crystal, symmetry, system, functional, result
CuPt4La2Sb3, P-4m2, 121Sb Mössbauer parameters, r2SCAN, average Mössbauer isomer shift (IS) referenced to InSb 2.20 mm/s
V2ZrB2, I4/mmm, -, r2SCAN, stiffness matrix element C11 321 GPa; stiffness matrix element C12 220 GPa; stiffness matrix element C13 93.7 GPa; stiffness matrix element C33 501 GPa; stiffness matrix element C44 171 GPa; stiffness matrix element C66 173 GPa
Sn5Rh3La2, Ibam, -, r2SCAN, number of 5d electrons per lanthanum atom in filled states 2.2; DOS-weighted average of E − E_F over occupied La 5d states -2.33 eV; number of 4f electrons per lanthanum atom in filled states 0.2; DOS-weighted average of E − E_F over occupied La 4f states -1.64 eV; number of 4d electrons per rhodium atom in filled states 8.5; DOS-weighted average of E − E_F over occupied Rh 4d states -2.42 eV
ZnCo2Y2, Immm, -, r2SCAN, partial DOS of Y 4d states at E_F per eV and Y atom 0.60; partial DOS of Co 3d states at E_F per eV and Co atom 0.37; partial DOS of Zn 3d states at E_F per eV and Zn atom 0.010
AuCu3Ba4, Pmm2, -, r2SCAN, V/N 33 Å³/atom
Fe2SrBa2O6, I4/mmm, -, r²SCAN+U, net spin moment 0.0 μB per atom
KNaCoO3, C2/c, -, r²SCAN+U, principal EFG component V_zz at the K site 2.04 ×10²¹ V/m²; potassium electric field gradient (EFG) asymmetry parameter 0.64; K quadrupolar coupling constant C_Q (absolute value) 2.98 MHz; maximum potassium nuclear quadrupole resonance (NQR) frequency 1.59 MHz; principal EFG component V_zz at the Na site 0.80 ×10²¹ V/m²; sodium electric field gradient (EFG) asymmetry parameter 0.95
MnTlRbCl4, P21/m, -, r²SCAN+U+rVV10, spacing between the uppermost valence band and the next one of like spin 0.00 eV
Sn5Rh3Y2, Cmc21, -, r2SCAN, Fermi-level density of states 0.40 per eV per atom
CuTi2Si2, C2/m, -, r2SCAN, stiffness matrix element C46 0.5 GPa
barium dicarbide (BaC2), C2/c, -, HSE06, calculated E_g 3.2 eV
CeAgTlBr6, P-31c, -, r²SCAN+rVV10 shifted to the HSE06 gap, refractive index in the long-wavelength limit 2.19; high-frequency dielectric constant ε_∞ 4.79; optical constant n at 589 nm 1.92; double refraction at long wavelengths 0.059; 589 nm birefringence 0.047; photon energy at which the direct absorption coefficient reaches 1 μm⁻¹ 1.61 eV
Ga2Pd6Ni, Fmmm, -, r2SCAN, number of 3d electrons per nickel atom in filled states 8.7; DOS-weighted average of E − E_F over occupied Ni 3d states -1.81 eV; number of 4d electrons per palladium atom in filled states 9.3; DOS-weighted average of E − E_F over occupied Pd 4d states -2.97 eV; number of 4s electrons per gallium atom in filled states 1.1; DOS-weighted average of E − E_F over occupied Ga 4s states -7.42 eV
Hf2FeAl, P4/mmm, -, r2SCAN, V/N 17 Å³/atom
MoZnBaF7, P21/c, -, r²SCAN+U, stiffness matrix element C11 77.1 GPa; stiffness matrix element C12 48.7 GPa; stiffness matrix element C13 42.2 GPa; stiffness matrix element C22 86.6 GPa; stiffness matrix element C23 40.0 GPa; stiffness matrix element C33 106 GPa
Na2YNpTe4, P2/m, -, r²SCAN+rVV10, average QTAIM charge of Na 0.86 e; average QTAIM charge of Y 1.88 e; average QTAIM charge of Np 1.67 e; average QTAIM charge of Te -1.32 e
Pu2CuLiO8, Cmmm, -, r2SCAN, NN Pu–O separation 1.84 Å; NN Cu–O separation 1.88 Å; NN Li–O separation 1.94 Å
Al3Cr4Zr2C3 i-MAX phase, -, -, r2SCAN, stiffness matrix element C46 1.3 GPa
CuLaBaTeSe2, Cmcm, -, r²SCAN+rVV10 shifted to the HSE06 gap, RI at 589 nm (along a) 2.88; real part of the refractive index for E ∥ b at 589 nm 2.76; RI at 589 nm (along c) 2.87
AuPd2Te4, C2/m, -, r²SCAN+rVV10, average QTAIM charge of Pd -0.12 e; average QTAIM charge of Au -0.23 e; average QTAIM charge of Te 0.12 e
CrTlGeS3, P21/m, -, r2SCAN, electron effective mass 0.64 mₑ
Ag2NaTeCl8, P2/m, -, r²SCAN+rVV10, Ag magnetic moment 0.21 μB
SnLa2SrO, P4/mmm, -, r²SCAN+rVV10, ΔE_f -1.7 eV atom⁻¹
RhMnCa, P4/nmm, -, r2SCAN, average QTAIM charge of Ca 1.31 e; average QTAIM charge of Mn 0.52 e; average QTAIM charge of Rh -1.83 e